{"compound": "hexagonal Na6 P4 W1", "space_group": "P6_3mc, #186", "system": "at 300 K", "method": "r2SCAN meta-GGA", "lattice thermal conductivity [W/(m K)]": 1.9, "isotopically pure lattice thermal conductivity [W/(m K)]": 1.9, "lattice thermal conductivity in 100 nm grains [W/(m K)]": 1.4, "lattice thermal diffusivity [mm²/s]": 1.2, "isochoric heat capacity [MJ/(m³ K)]": 1.64, "heat capacity weighted anharmonic linewidth percent of frequency": 2.2}